DFT results

- Hf4 S5 (No. 139): r2SCAN+rVV10 ΔEf -1.44 eV atom⁻¹
- Cu1 S4 Sc1 Zr1 (No. 74): r2SCAN meta-GGA crystal density 3.85 g/cm3, energy above the lowest-energy combination of other phases -31 meV per atom, cohesive energy per atom 5.29 eV atom⁻¹
- Ga9 W1 (No. 12): r2SCAN meta-GGA ΔEf 0.00 eV atom⁻¹
- Mg1 Pd1 Sb2 (No. 186), no spin: r2SCAN+rVV10 crystal density 6.79 g/cm3, cohesive energy per atom 3.27 eV atom⁻¹, N(EF) 0.492 per eV per atom
- O9 V3 Zr1 (No. 9): r2SCAN+U computed minimum direct energy gap 0.76 eV
- Ge7 Rb7 Si1 Te12 Tl1 (No. 1): HSE06 hybrid DFT computed minimum direct energy gap 1.73 eV, computed band gap with SOC 1.62 eV
- (100) Co4 Ga5 Ni1 surface (No. 83): r2SCAN meta-GGA surface energy σ 1.83 J/m^2
- Mo1 N2 Ni1 (No. 160): r2SCAN meta-GGA computed Eg 0.00 eV
- Ba2 Mo1 Pd1 Te4 (No. 2): r2SCAN meta-GGA V/N 34.3 Å³ per atom
- C2 Hf2 N1 Ta1 (No. 129): r2SCAN meta-GGA V/N 11.7 Å³ per atom
- Ge1 Mo1 Nb2 O10 (No. 81): r2SCAN+rVV10 ΔEf -2.40 eV atom⁻¹
- SrSc2O2 (Cmmm): r2SCAN meta-GGA (remark: the magnetic order is undecided) net spin moment 0.05 μB/atom